Simulation summary

compound, symmetry, case, method, remark, DSS [MHz], spin-spin ZFS parameter abs(ESS) [MHz]
C, Fd-3m, "Mg on C's site next to O on C's site, charge +1, spin 3/2, about Cs symmetry", PBEsol on HSE06 geometries, such values missed their lab check; the ground state is unsure; not corrected for spin contamination, -663, 171